{"formula": "GaFe5(100)", "sg": "Cmmm", "case": "5.9 Å film", "xc": "HSE06", "magnetic moment [μB per atom]": 2.4}
{"formula": "YFe4As2", "sg": "P42/mnm", "xc": "HSE06", "magnetic moment [μB per atom]": 1.5}
{"formula": "NiCoFe3", "case": "slab model of the (11-20) surface, about 7 Å thick, with Ru for the outermost Fe", "xc": "HSE06", "magnetic moment [μB per atom]": 2.1}
{"formula": "Ni2PdCo(11-20)", "sg": "P-6m2", "case": "7.7 Å film", "xc": "r2SCAN", "magnetic moment [μB per atom]": 0.9}